Calculated properties

Formula	System	Theory	Remark	Energy change on moving the solute from a substitutional site in bulk CoSi₂ to the segregation site [eV]
Sb occupying a Si site at the coincidence-site-lattice Σ5 (310)[001] symmetric tilt boundary in fluorite CoSi₂	segregation site: most compressed Si, boundary area per solute atom = 0.89 nm²	r2SCAN meta-GGA	not checked against measurements	0.22
Sb replacing Si at the coincidence-lattice interface between Si-terminated CoSi₂(111) and N-terminated TaN(0001) in the WC structure	solute replacing Si, d = 3.6 Å from the interface plane, solute density 1/0.86 nm⁻², coincidence cell 7:12, twist 10.9°, ε(TaN) = -2.2%, -2.2%	r2SCAN meta-GGA	not checked against measurements; an idealized interface, with no sites tried inside the TaN; a lower structure may exist; the clean interface may be only metastable	-0.10